Formula, System, Method, Result
the third transition state in the aqueous cleavage of the Si-N bond of Si(NHSiH3)(NH2)2-NHSiH3 (a cluster model of silicon nitride) by HF with H3O⁺, "3 further explicit waters, etchant at 1 mol/L, its parts already together, associative path; at this point: H transfer", ωB97M-V/SMD//B3LYP-D4, Si-N Wiberg bond order (bond to the leaving group) 0.63; intrinsic atomic orbital charge on the central Si 1.75 e; intrinsic atomic orbital charge on the leaving N -1.15 e
fourth transition state in the aqueous cleavage of the Si-N bond of Si(NH2)3-NHSiH3 (a cluster model of silicon nitride) by two HF, "3 further explicit waters, etchant at 1 mol/L, its parts already together, associative path; at this point: H transfer", ωB97M-V/SMD//B3LYP-D4, Si-N Wiberg bond order (bond to the leaving group) 0.51; intrinsic atomic orbital charge on the central Si 1.81 e; intrinsic atomic orbital charge on the leaving N -1.02 e
eighth transition state in the aqueous cleavage of the Si-N bond of Si(NH2)2(OH)-NHSiH3 (a cluster model of silicon nitride) by water (helped by H3PO4), "3 further explicit waters, etchant at 1 mol/L, associative path; at this point: Si-N breaks", ωB97M-V/SMD//B3LYP-D4, Si-N Wiberg bond order (bond to the leaving group) 0.19; intrinsic atomic orbital charge on the central Si 1.82 e; intrinsic atomic orbital charge on the leaving N -0.98 e
fourth transition state in the aqueous cleavage of the Si-N bond of Si(NH2)3-NHSiH3 (a cluster model of silicon nitride) by water (helped by H2SO4), "3 further explicit waters, etchant at 1 mol/L, its parts already together, associative path; at this point: Si-O forms", ωB97M-V/SMD//B3LYP-D4, Si-N Wiberg bond order (bond to the leaving group) 0.81; intrinsic atomic orbital charge on the central Si 1.76 e; intrinsic atomic orbital charge on the leaving N -1.19 e; Si-O Wiberg bond order (forming bond) 0.07
third transition state in the aqueous cleavage of the Si-N bond of Si(NH2)3-NH2 (a cluster model of silicon nitride) by HO2⁻ (keeping its O-O bond), "3 further explicit waters, etchant at 1 mol/L, associative path; at this point: Si-N breaks", ωB97M-V/SMD//B3LYP-D4, Si-N Wiberg bond order (bond to the leaving group) 0.16; intrinsic atomic orbital charge on the central Si 1.75 e; intrinsic atomic orbital charge on the leaving N -0.83 e
first transition state in the aqueous cleavage of the Si-N bond of Si(OH)2-NH in the ring Si(OH)2NH(SiH2NH)2 (a cluster model of silicon nitride) by F⁻, "3 further explicit waters, etchant at 1 mol/L, associative path; at this point: Si-F forms", ωB97M-V/SMD//B3LYP-D4, Si-N Wiberg bond order (bond to the leaving group) 0.70; intrinsic atomic orbital charge on the central Si 1.81 e; intrinsic atomic orbital charge on the leaving N -1.18 e; Si-F Wiberg bond order (forming bond) 0.22
second transition state in the aqueous cleavage of the Si-N bond of Si(NH2)3-N(SiH3)2 (a cluster model of silicon nitride) by HF with H3O⁺, "3 further explicit waters, etchant at 1 mol/L, its parts already together, associative path; at this point: 2 H transfers", ωB97M-V/SMD//B3LYP-D4, Si-N Wiberg bond order (bond to the leaving group) 0.74; intrinsic atomic orbital charge on the central Si 1.71 e; intrinsic atomic orbital charge on the leaving N -1.33 e
first intermediate in the H2SO4-assisted hydrolysis of the Si-N bond of the silicon nitride cluster model Si(NH2)2F-NHSiH3 in aqueous solution, "3 further explicit waters, etchant at 1 mol/L, its parts already together, associative path; at this point: adduct", ωB97M-V/SMD//B3LYP-D4, Si-N Wiberg bond order (bond to the leaving group) 0.81; intrinsic atomic orbital charge on the central Si 1.80 e; intrinsic atomic orbital charge on the leaving N -1.17 e; Si-O Wiberg bond order (new bond) 0.60